Relaxed structures from a DFT study of an Al vacancy near the interface of pseudomorphic Al0.5Ga0.5N on GaN(0001)

They can include metastable forms and reference structures, such as a clean host or a free molecule. Learned potentials proposed many of the starting structures, and made any amorphous part.

A periodic cell (Al79Ga240N320, charge -1, net moment 2 μB), relaxed in HSE06:
639
Lattice="12.7344 11.0283 0 -12.7344 11.0283 0 0 0 25.6158" pbc="T T T"
N -0.001 1.84 0.729
N -4.778 4.593 0.684
N -1.592 4.598 0.728
N 1.588 4.596 0.678
N 4.777 4.598 0.72
N -6.37 7.349 0.683
N -3.183 7.354 0.727
N -0.004 7.353 0.682
N 3.185 7.355 0.724
N 6.365 7.353 0.68
N -11.142 10.108 0.729
N -7.961 10.107 0.678
N -4.774 10.111 0.725
N -1.595 10.109 0.682
N 1.593 10.111 0.727
N 4.773 10.109 0.682
N 7.961 10.111 0.727
N 11.14 10.108 0.683
N -9.554 12.866 0.666
N -6.365 12.868 0.72
N -3.185 12.866 0.681
N 0.002 12.868 0.728
N 3.181 12.865 0.683
N 6.369 12.867 0.728
N 9.548 12.865 0.684
N -4.777 15.624 0.68
N -1.59 15.625 0.727
N 1.59 15.622 0.683
N 4.777 15.623 0.729
N -3.181 18.382 0.727
N -0.002 18.379 0.683
N 3.185 18.38 0.729
Ga -3.189 3.674 1.335
Ga 0.005 3.682 1.345
Ga 3.179 3.673 1.322
Ga -4.781 6.431 1.334
Ga -1.588 6.438 1.347
Ga 1.587 6.432 1.33
Ga 4.78 6.436 1.342
Ga -9.544 9.193 1.345
Ga -6.372 9.188 1.33
Ga -3.18 9.194 1.346
Ga -0.006 9.189 1.333
Ga 3.188 9.193 1.346
Ga 6.362 9.188 1.333
Ga 9.555 9.193 1.348
Ga -7.965 11.946 1.322
Ga -1.598 11.945 1.333
Ga 4.77 11.944 1.335
Ga 11.137 11.944 1.335
Ga -11.135 11.952 1.34
Ga -4.772 11.951 1.342
Ga 1.596 11.95 1.348
Ga 7.963 11.95 1.349
Ga -6.364 14.708 1.339
Ga -3.19 14.702 1.331
Ga 0.004 14.707 1.348
Ga 3.178 14.701 1.335
Ga 6.372 14.707 1.349
Ga -4.781 17.459 1.331
Ga -1.588 17.464 1.347
Ga 1.586 17.458 1.335
Ga 4.78 17.464 1.348
Ga -0.006 20.215 1.335
N -3.186 3.675 3.297
N 0.001 3.678 3.302
N 3.181 3.675 3.288
N -4.778 6.432 3.296
N -1.591 6.435 3.304
N 1.589 6.433 3.293
N 4.777 6.435 3.3
N -9.549 9.191 3.302
N -6.37 9.189 3.293
N -3.182 9.192 3.303
N -0.003 9.19 3.295
N 3.185 9.192 3.303
N 6.365 9.19 3.295
N 9.552 9.192 3.304
N -11.141 11.949 3.298
N -7.962 11.947 3.288
N -4.774 11.949 3.3
N -1.594 11.947 3.295
N 1.593 11.949 3.304
N 4.773 11.946 3.296
N 7.96 11.949 3.305
N 11.14 11.946 3.296
N -6.366 14.706 3.298
N -3.186 14.704 3.294
N 0.001 14.706 3.304
N 3.181 14.703 3.297
N 6.368 14.705 3.305
N -4.778 17.461 3.294
N -1.591 17.463 3.304
N 1.589 17.46 3.297
N 4.777 17.462 3.304
N -0.003 20.217 3.296
Ga 0 1.838 3.928
Ga -4.775 4.596 3.935
Ga -1.593 4.595 3.93
Ga 1.593 4.596 3.93
Ga 4.773 4.594 3.925
Ga -6.367 7.354 3.933
Ga -3.185 7.352 3.93
Ga 0.001 7.353 3.933
Ga 3.182 7.352 3.928
Ga 6.367 7.353 3.932
Ga -11.144 10.11 3.928
Ga -7.958 10.112 3.93
Ga -4.778 10.11 3.928
Ga -1.592 10.11 3.933
Ga 1.59 10.109 3.93
Ga 4.775 10.11 3.934
Ga 7.957 10.109 3.931
Ga 11.143 10.11 3.935
Ga -9.55 12.868 3.928
Ga -6.37 12.866 3.925
Ga -3.184 12.867 3.932
Ga -0.002 12.866 3.931
Ga 3.184 12.867 3.935
Ga 6.365 12.866 3.932
Ga 9.551 12.867 3.935
Ga -4.776 15.624 3.931
Ga -1.594 15.623 3.93
Ga 1.592 15.624 3.935
Ga 4.774 15.623 3.932
Ga -3.186 18.38 3.93
Ga 0 18.381 3.935
Ga 3.182 18.38 3.93
N -0.001 1.838 5.888
N -4.776 4.595 5.893
N -1.593 4.595 5.89
N 1.591 4.596 5.888
N 4.774 4.595 5.885
N -6.368 7.353 5.891
N -3.185 7.352 5.89
N -0.001 7.353 5.891
N 3.182 7.352 5.888
N 6.366 7.353 5.89
N -11.144 10.11 5.888
N -7.96 10.11 5.888
N -4.777 10.109 5.888
N -1.593 10.11 5.891
N 1.59 10.109 5.89
N 4.775 10.109 5.892
N 7.957 10.109 5.891
N 11.142 10.109 5.892
N -9.551 12.867 5.887
N -6.369 12.866 5.885
N -3.184 12.867 5.89
N -0.001 12.866 5.891
N 3.183 12.866 5.893
N 6.366 12.866 5.891
N 9.55 12.866 5.893
N -4.776 15.624 5.889
N -1.593 15.623 5.89
N 1.591 15.623 5.893
N 4.774 15.623 5.891
N -3.185 18.38 5.89
N -0.001 18.381 5.892
N 3.182 18.38 5.89
Ga -3.184 3.677 6.525
Ga -0.001 3.676 6.523
Ga 3.183 3.676 6.521
Ga -4.776 6.434 6.525
Ga -1.593 6.434 6.524
Ga 1.591 6.433 6.523
Ga 4.774 6.432 6.523
Ga -9.552 9.191 6.523
Ga -6.368 9.191 6.523
Ga -3.186 9.191 6.524
Ga -0.001 9.19 6.525
Ga 3.182 9.189 6.525
Ga 6.366 9.19 6.525
Ga 9.549 9.19 6.525
Ga -11.143 11.948 6.522
Ga -7.96 11.948 6.521
Ga -4.778 11.948 6.522
Ga -1.593 11.948 6.525
Ga 1.59 11.947 6.526
Ga 4.775 11.947 6.526
Ga 7.958 11.947 6.526
Ga 11.143 11.948 6.525
Ga -6.369 14.704 6.521
Ga -3.185 14.704 6.524
Ga -0.002 14.704 6.525
Ga 3.183 14.704 6.526
Ga 6.366 14.704 6.526
Ga -4.777 17.461 6.524
Ga -1.594 17.461 6.525
Ga 1.591 17.462 6.525
Ga 4.774 17.462 6.525
Ga 0 20.219 6.525
N -3.185 3.676 8.482
N -0.001 3.676 8.482
N 3.183 3.676 8.477
N -4.776 6.434 8.482
N -1.594 6.434 8.483
N 1.591 6.434 8.479
N 4.774 6.433 8.481
N -9.552 9.19 8.482
N -6.368 9.191 8.479
N -3.185 9.19 8.483
N -0.001 9.191 8.482
N 3.182 9.19 8.483
N 6.366 9.19 8.482
N 9.549 9.19 8.484
N -11.144 11.947 8.481
N -7.96 11.948 8.477
N -4.777 11.947 8.481
N -1.593 11.947 8.482
N 1.59 11.947 8.485
N 4.774 11.947 8.483
N 7.957 11.947 8.485
N 11.142 11.948 8.481
N -6.369 14.704 8.48
N -3.185 14.704 8.48
N -0.002 14.704 8.485
N 3.182 14.704 8.483
N 6.366 14.704 8.485
N -4.777 17.462 8.48
N -1.594 17.461 8.484
N 1.591 17.461 8.482
N 4.774 17.461 8.483
N -0.001 20.219 8.481
Ga -0.001 1.837 9.119
Ga -4.775 4.596 9.117
Ga -1.594 4.595 9.118
Ga 1.593 4.596 9.115
Ga 4.773 4.594 9.118
Ga -6.367 7.354 9.116
Ga -3.186 7.352 9.12
Ga 0 7.353 9.117
Ga 3.181 7.351 9.119
Ga 6.366 7.352 9.117
Ga -11.144 10.11 9.119
Ga -7.959 10.111 9.115
Ga -4.778 10.109 9.118
Ga -1.593 10.11 9.117
Ga 1.589 10.108 9.12
Ga 4.775 10.109 9.117
Ga 7.956 10.108 9.12
Ga 11.142 10.11 9.116
Ga -9.55 12.868 9.115
Ga -6.37 12.866 9.118
Ga -3.185 12.867 9.116
Ga -0.003 12.865 9.12
Ga 3.183 12.866 9.118
Ga 6.365 12.865 9.12
Ga 9.551 12.867 9.116
Ga -4.777 15.623 9.116
Ga -1.595 15.622 9.12
Ga 1.591 15.624 9.117
Ga 4.773 15.623 9.12
Ga -3.187 18.379 9.12
Ga 0 18.381 9.116
Ga 3.181 18.38 9.118
N -0.003 1.836 11.077
N -4.775 4.596 11.073
N -1.597 4.595 11.075
N 1.593 4.597 11.068
N 4.771 4.594 11.073
N -6.367 7.354 11.071
N -3.188 7.352 11.078
N 0 7.353 11.071
N 3.18 7.35 11.076
N 6.368 7.353 11.071
N -11.147 10.109 11.077
N -7.958 10.111 11.068
N -4.78 10.108 11.075
N -1.592 10.11 11.072
N 1.588 10.107 11.079
N 4.776 10.109 11.073
N 7.955 10.107 11.079
N 11.143 10.11 11.071
N -9.55 12.868 11.068
N -6.372 12.865 11.073
N -3.184 12.867 11.071
N -0.004 12.864 11.078
N 3.184 12.867 11.073
N 6.363 12.864 11.079
N 9.551 12.868 11.072
N -4.775 15.625 11.069
N -1.596 15.621 11.078
N 1.592 15.624 11.073
N 4.771 15.621 11.078
N -3.188 18.379 11.078
N 0.001 18.381 11.072
N 3.18 18.378 11.075
Ga -3.186 3.676 11.718
Ga 0.002 3.679 11.704
Ga 3.181 3.674 11.72
Ga -4.78 6.433 11.718
Ga -1.592 6.435 11.707
Ga 1.589 6.431 11.719
Ga 4.775 6.432 11.709
Ga -9.548 9.192 11.703
Ga -6.371 9.191 11.719
Ga -3.185 9.193 11.709
Ga -0.005 9.188 11.719
Ga 3.183 9.188 11.709
Ga 6.363 9.187 11.719
Ga 9.552 9.191 11.708
Ga -7.963 11.948 11.72
Ga -4.778 11.949 11.709
Ga -1.598 11.946 11.718
Ga 1.591 11.947 11.708
Ga 4.771 11.944 11.719
Ga 7.96 11.948 11.707
Ga 11.14 11.946 11.716
Ga -11.138 11.951 11.71
Ga -6.368 14.705 11.708
Ga -3.19 14.702 11.718
Ga -0.001 14.705 11.707
Ga 3.18 14.702 11.718
Ga 6.368 14.705 11.707
Ga -4.78 17.458 11.718
Ga -1.592 17.462 11.707
Ga 1.589 17.46 11.718
Ga 4.776 17.463 11.707
Ga -0.003 20.217 11.716
N -3.215 3.659 13.683
N 0.028 3.697 13.651
N 3.153 3.659 13.678
N -4.807 6.416 13.683
N 1.56 6.417 13.68
N -1.564 6.453 13.659
N 4.804 6.452 13.657
N -9.519 9.205 13.651
N -6.399 9.173 13.68
N -3.156 9.209 13.66
N -0.033 9.174 13.684
N 3.213 9.207 13.661
N 6.336 9.173 13.684
N 9.581 9.208 13.661
N -7.99 11.931 13.678
N -1.624 11.93 13.683
N 4.744 11.929 13.684
N 11.11 11.929 13.68
N -11.11 11.967 13.663
N -4.747 11.965 13.657
N 1.621 11.964 13.661
N 7.988 11.965 13.66
N -6.337 14.723 13.653
N -3.215 14.687 13.682
N 0.029 14.721 13.66
N 3.152 14.686 13.684
N 6.397 14.721 13.66
N -4.806 17.444 13.682
N 1.561 17.443 13.683
N -1.562 17.478 13.66
N 4.805 17.478 13.659
N -0.033 20.199 13.68
Ga 0 1.846 14.271
Al -4.777 4.595 14.267
Ga -1.588 4.599 14.281
Al 1.592 4.593 14.273
Ga 4.776 4.594 14.292
Ga 3.185 7.349 14.287
Al 6.363 7.349 14.269
Al -6.37 7.354 14.269
Ga -3.183 7.356 14.282
Al -0.002 7.351 14.27
Ga -11.137 10.107 14.271
Al -7.962 10.113 14.273
Ga -4.779 10.114 14.287
Al -1.597 10.109 14.269
Ga 1.593 10.108 14.282
Al 4.772 10.106 14.268
Ga 7.961 10.109 14.281
Al 11.142 10.109 14.267
Al -9.544 12.872 14.284
Ga -6.369 12.869 14.292
Al -3.19 12.865 14.269
Ga 0 12.867 14.281
Al 3.181 12.864 14.267
Ga 6.368 12.867 14.28
Al 9.549 12.866 14.266
Al -4.782 15.621 14.269
Ga -1.593 15.623 14.281
Al 1.589 15.622 14.267
Ga 4.777 15.625 14.28
Ga -3.183 18.381 14.282
Al -0.002 18.379 14.266
Ga 3.187 18.383 14.281
N 0.022 1.863 16.223
N -4.81 4.574 16.162
N -1.57 4.616 16.237
N 1.547 4.58 16.152
N 4.812 4.614 16.23
N -6.401 7.329 16.161
N -0.038 7.338 16.161
N 6.336 7.336 16.161
N -3.16 7.371 16.238
N 3.21 7.367 16.24
N -11.112 10.117 16.223
N -7.997 10.08 16.152
N -4.752 10.127 16.24
N -1.628 10.093 16.163
N 1.619 10.126 16.238
N 4.742 10.089 16.163
N 7.989 10.127 16.238
N 11.113 10.092 16.164
N -3.216 12.849 16.16
N 3.151 12.846 16.162
N 9.517 12.848 16.161
N -9.579 12.852 16.172
N -6.335 12.891 16.23
N 0.029 12.882 16.237
N 6.395 12.881 16.237
N -4.804 15.609 16.162
N -1.562 15.639 16.237
N 1.559 15.602 16.162
N 4.803 15.636 16.237
N -3.153 18.399 16.238
N -0.032 18.359 16.161
N 3.211 18.39 16.237
Al -11.126 11.958 16.748
Ga -3.193 3.673 16.806
Al 0.009 3.688 16.801
Ga -4.788 6.428 16.807
Al -1.589 6.442 16.803
Ga 1.58 6.418 16.819
Al 4.78 6.427 16.815
Al -9.537 9.194 16.8
Ga -6.388 9.19 16.818
Al -3.186 9.198 16.806
Ga -0.014 9.185 16.808
Al 3.187 9.188 16.806
Ga 6.358 9.182 16.809
Al 9.559 9.194 16.803
Ga -1.606 11.945 16.809
Al 1.596 11.949 16.803
Ga 4.765 11.939 16.807
Ga 11.137 11.947 16.805
Al -4.781 11.957 16.814
Al 7.964 11.95 16.801
Al -6.368 14.706 16.808
Ga -3.197 14.698 16.808
Al 0.004 14.706 16.802
Ga 3.174 14.697 16.806
Al 6.372 14.705 16.802
Ga -4.787 17.455 16.809
Al -1.587 17.463 16.801
Ga 1.584 17.454 16.806
Al 4.783 17.462 16.802
Ga -0.003 20.213 16.805
Ga 3.172 3.667 16.885
Ga -7.974 11.945 16.886
N -11.37 11.816 18.615
N 0.019 3.714 18.698
N 3.131 3.874 18.743
N -1.568 6.463 18.698
N 4.831 6.49 18.701
N -9.51 9.188 18.698
N -3.15 9.211 18.699
N 3.217 9.217 18.699
N 9.588 9.212 18.698
N -7.817 11.805 18.744
N -4.703 11.97 18.701
N 1.628 11.969 18.697
N 7.989 11.97 18.696
N -6.326 14.731 18.699
N 0.036 14.724 18.697
N 6.401 14.719 18.697
N -1.558 17.477 18.696
N 4.811 17.465 18.698
N -3.217 3.657 18.767
N -4.801 6.398 18.766
N 1.526 6.466 18.772
N -6.375 9.118 18.771
N -0.042 9.191 18.767
N 6.344 9.185 18.768
N -1.614 11.937 18.767
N 4.743 11.93 18.766
N 11.093 11.932 18.767
N -3.211 14.691 18.768
N 3.151 14.682 18.766
N -4.8 17.449 18.768
N 1.561 17.435 18.767
N -0.037 20.18 18.767
Al -4.78 4.585 19.335
Ga -1.59 4.614 19.334
Al 1.594 4.622 19.329
Ga 4.759 4.59 19.318
Al -6.364 7.326 19.337
Ga 3.192 7.348 19.324
Ga -3.184 7.363 19.334
Al -0.022 7.372 19.337
Al 6.367 7.358 19.334
Al -7.937 10.1 19.329
Ga -4.779 10.122 19.325
Al -1.605 10.116 19.334
Ga 1.599 10.114 19.333
Al 4.77 10.105 19.333
Ga 7.971 10.118 19.334
Al 11.142 10.107 19.332
Ga -6.384 12.858 19.318
Al -3.183 12.867 19.335
Ga 0.012 12.871 19.335
Al 3.178 12.86 19.334
Ga 6.372 12.868 19.335
Al 9.535 12.866 19.334
Al -4.789 15.618 19.332
Ga -1.585 15.625 19.334
Al 1.586 15.616 19.334
Ga 4.783 15.62 19.336
Ga -3.174 18.385 19.334
Al -0.007 18.363 19.334
Ga 3.199 18.373 19.335
Ga -0.032 1.89 19.355
Ga -11.115 10.056 19.355
N -4.812 4.57 21.23
N 1.537 4.596 21.236
N -6.4 7.316 21.233
N -0.047 7.345 21.233
N 6.341 7.342 21.231
N -7.987 10.063 21.236
N -1.63 10.095 21.23
N 4.742 10.091 21.228
N 11.11 10.09 21.228
N 3.149 12.845 21.229
N 9.511 12.848 21.229
N -3.209 12.851 21.232
N -4.805 15.608 21.23
N 1.558 15.6 21.229
N -0.034 18.353 21.229
N 0.017 1.862 21.305
N -1.568 4.617 21.3
N 4.818 4.628 21.3
N -3.158 7.371 21.299
N 3.213 7.375 21.296
N -11.114 10.112 21.305
N -4.746 10.127 21.297
N 1.621 10.13 21.298
N 7.993 10.131 21.299
N -6.32 12.89 21.3
N 0.034 12.885 21.299
N 6.396 12.882 21.299
N -1.559 15.641 21.299
N 4.805 15.635 21.299
N -3.149 18.4 21.298
N 3.214 18.39 21.3
N -9.589 12.846 21.489
Ga 3.175 3.722 21.823
Ga -7.925 11.919 21.824
Ga -3.194 3.672 21.866
Al 0.004 3.692 21.871
Ga -4.784 6.423 21.866
Al -1.591 6.442 21.867
Ga 1.575 6.442 21.86
Al 4.785 6.443 21.857
Al -9.537 9.186 21.871
Ga -6.37 9.173 21.86
Al -3.182 9.197 21.862
Ga -0.015 9.193 21.865
Al 3.188 9.193 21.861
Ga 6.359 9.188 21.864
Al 9.556 9.193 21.865
Al -11.187 11.922 21.874
Ga -1.601 11.945 21.865
Ga 4.765 11.94 21.864
Ga 11.12 11.941 21.866
Al -4.766 11.953 21.857
Al 1.597 11.95 21.866
Al 7.962 11.951 21.867
Al -6.363 14.709 21.857
Ga -3.195 14.701 21.863
Al 0.005 14.707 21.866
Ga 3.173 14.696 21.865
Al 6.372 14.705 21.867
Ga -4.784 17.457 21.862
Al -1.587 17.461 21.866
Ga 1.584 17.451 21.865
Al 4.782 17.458 21.868
Ga -0.016 20.201 21.866
N -3.219 3.656 23.827
N 0.031 3.698 23.767
N 3.148 3.668 23.816
N -4.808 6.41 23.827
N 1.555 6.422 23.825
N -1.559 6.456 23.765
N 4.812 6.461 23.759
N -9.517 9.206 23.767
N -6.397 9.165 23.825
N -3.148 9.211 23.762
N -0.035 9.175 23.826
N 3.219 9.214 23.761
N 6.334 9.175 23.825
N 9.586 9.211 23.762
N -7.985 11.921 23.816
N -1.624 11.93 23.826
N 4.741 11.929 23.825
N 11.104 11.927 23.826
N -11.122 11.959 23.77
N -4.735 11.967 23.76
N 1.628 11.969 23.763
N 7.993 11.969 23.764
N -6.33 14.728 23.76
N -3.216 14.687 23.825
N 0.036 14.725 23.763
N 3.149 14.684 23.826
N 6.402 14.724 23.764
N -4.808 17.445 23.825
N 1.557 17.44 23.826
N -1.557 17.481 23.763
N 4.81 17.478 23.765
N -0.036 20.195 23.826
Ga -0.002 1.846 24.393
Al -4.779 4.592 24.4
Ga -1.589 4.601 24.39
Al 1.589 4.598 24.39
Ga 4.781 4.601 24.376
Al -6.37 7.348 24.398
Ga -3.179 7.357 24.389
Al -0.005 7.354 24.397
Ga 3.189 7.357 24.384
Al 6.364 7.352 24.395
Ga -11.138 10.105 24.393
Al -7.959 10.106 24.391
Ga -4.77 10.114 24.384
Al -1.597 10.109 24.397
Ga 1.597 10.113 24.388
Al 4.771 10.108 24.397
Ga 7.964 10.113 24.389
Al 11.138 10.107 24.399
Al -9.55 12.867 24.371
Ga -6.361 12.87 24.377
Al -3.187 12.865 24.395
Ga 0.006 12.87 24.389
Al 3.18 12.864 24.399
Ga 6.371 12.869 24.39
Al 9.545 12.865 24.4
Al -4.78 15.622 24.394
Ga -1.587 15.626 24.389
Al 1.588 15.62 24.399
Ga 4.78 15.625 24.391
Ga -3.179 18.384 24.388
Al -0.004 18.375 24.399
Ga 3.189 18.38 24.391
